LAK predicts that Hf6SeS5 in P-62m (remark: doubtful: it includes the strain energy of another functional's geometry) has an energy of mixing from HfSe and HfS in the P63/mmc structure of 10.65 meV/atom.